First-principles data

Within r²SCAN, monoclinic LaCoGa [C2/m, #12] is found to have an elastic tensor component C<sub>25</sub> of 1.5 GPa.

Within r²SCAN, tetragonal ordered Hg<sub>0.5</sub>Zn<sub>0.5</sub>S [I-42d, #122] is found to have an effective mass of the hole polaron of 0.78 m0.